First-principles data

Cs5BC5 (space group C222_1) by r²SCAN+rVV10 (remark: the magnetic order is undecided) -> total magnetic moment per atom 0.0 Bohr magnetons per atom
Ac2NiPdIn (space group Pmc21) by r2SCAN meta-GGA -> total magnetic moment per atom 0.0 Bohr magnetons per atom
Y5TaWO12 (space group C2) by HSE06 hybrid DFT -> total magnetic moment per atom 0.0 Bohr magnetons per atom
TaNb2Au2C2 (space group R-3m) by r2SCAN meta-GGA -> total magnetic moment per atom 0.0 Bohr magnetons per atom
Mg10Cd4SnTe16 (space group Imm2) by r²SCAN+rVV10 -> total magnetic moment per atom 0.0 Bohr magnetons per atom
Cu24Ge7Se (space group Imm2) by r2SCAN meta-GGA -> total magnetic moment per atom 0.0 Bohr magnetons per atom
SnTe3 (space group P4/nmm) by r2SCAN meta-GGA -> total magnetic moment per atom 0.0 Bohr magnetons per atom
KTlLa4O4Te3 (space group C2/m) by r2SCAN meta-GGA -> total magnetic moment per atom 0.0 Bohr magnetons per atom
LaGeSe4 (space group P2_1/m) by r²SCAN+D4 -> total magnetic moment per atom 0.0 Bohr magnetons per atom
K5Pa4Ir12Si12 (space group Cmmm) by r²SCAN+rVV10 -> total magnetic moment per atom 0.0 Bohr magnetons per atom
B6P (space group R-3m) by HSE06+D3 -> total magnetic moment per atom 0.0 Bohr magnetons per atom
Li3Pd2H3 (space group I4/mmm) by r2SCAN meta-GGA -> total magnetic moment per atom 0.0 Bohr magnetons per atom
Rb2Zn2HfS5 (space group Cmcm) by r2SCAN meta-GGA -> total magnetic moment per atom 0.0 Bohr magnetons per atom
Pt2Si3 (space group P-6m2) by r2SCAN meta-GGA -> total magnetic moment per atom 0.0 Bohr magnetons per atom
CsSc8Te10 (space group Pmm2) by r2SCAN meta-GGA -> total magnetic moment per atom 0.0 Bohr magnetons per atom
TlCuMg23Cd7S32 (space group Cm) by r²SCANh -> total magnetic moment per atom 0.0 Bohr magnetons per atom
SrSn2As2 (space group R-3m) by r²SCAN+rVV10 -> total magnetic moment per atom 0.0 Bohr magnetons per atom
Pd5Pt3As16 (space group R-3) by r2SCAN meta-GGA -> total magnetic moment per atom 0.0 Bohr magnetons per atom
PdAl (space group P213) by r2SCAN meta-GGA -> total magnetic moment per atom 0.0 Bohr magnetons per atom
Co5BeGa4 (space group P4/mmm) by r2SCAN meta-GGA -> total magnetic moment per atom 0.0 Bohr magnetons per atom
Ca9In2O12 (space group P-1) by r2SCAN meta-GGA -> total magnetic moment per atom 0.0 Bohr magnetons per atom
Cs3NdO3 (space group C2/m) by r²SCAN+rVV10 (remark: 4f moments left out) -> total magnetic moment per atom 0.0 Bohr magnetons per atom
Zr3Ta2C2N2 (space group P-3m1) by r2SCAN meta-GGA -> total magnetic moment per atom 0.0 Bohr magnetons per atom
fcc Co by r2SCAN meta-GGA -> total magnetic moment per atom 1.8 Bohr magnetons per atom [experiment: saturation moment per atom = 1.7 μB (fcc, approximate value)]
Ti3V2O9 (space group C2/c) by HSE06 hybrid DFT -> total magnetic moment per atom 0.0 Bohr magnetons per atom
KTaSiO5 (space group C2/c) by r2SCAN meta-GGA -> total magnetic moment per atom 0.0 Bohr magnetons per atom
TiSn4Ge3O12 (space group R-3) by r2SCAN meta-GGA -> total magnetic moment per atom 0.0 Bohr magnetons per atom
La4Ni3 (space group I-43d) by DFT (PBEsol) -> total magnetic moment per atom 0.0 Bohr magnetons per atom
CsTa16C8P4S8 (space group P-6m2) by r2SCAN meta-GGA -> total magnetic moment per atom 0.0 Bohr magnetons per atom
LaY2In3O9 (space group P6_3cm) by HSE06 hybrid DFT -> total magnetic moment per atom 0.0 Bohr magnetons per atom
Y3Ni2RhSb3 (space group I-4m2) by r2SCAN meta-GGA -> total magnetic moment per atom 0.0 Bohr magnetons per atom
Ti2PdSn (space group I4/mmm) by r2SCAN meta-GGA -> total magnetic moment per atom 0.5 Bohr magnetons per atom